formula	space group	method	result
CaScGa2	P4/mmm	r²SCAN	resistivity times mean free path along worst axis 17.5 ×10⁻¹⁶ Ω m²
Hf₂GaSb₃	P4̄m2	r²SCAN	electrons per atom (filled shells, Hf 5d) 3.2; band centre from the Fermi level (filled shells, Hf 5d) -2.27 eV; electrons per atom (filled shells, Ga 4s) 1.2; band centre from the Fermi level (filled shells, Ga 4s) -6.42 eV; electrons per atom (filled shells, Ga 4p) 2.3; electrons per atom (filled shells, Sb 5s) 1.5
AgCo2F6	P-1	r2SCAN+U	elastic constant (C11) 72.6 GPa; elastic constant (C12) 64.7 GPa; elastic constant (C13) 63.2 GPa; elastic constant (C22) 135 GPa; elastic constant (C23) 83.3 GPa; elastic constant (C33) 128 GPa
Sc₄Co₂CuZn	R3̄m	r²SCAN	states at the Fermi level per eV per atom of its element (Sc 3d) 0.69; states at the Fermi level per eV per atom of its element (Co 3d) 0.31; states at the Fermi level per eV per atom of its element (Cu 3d) 0.19; states at the Fermi level per eV per atom of its element (Zn 3d) 0.016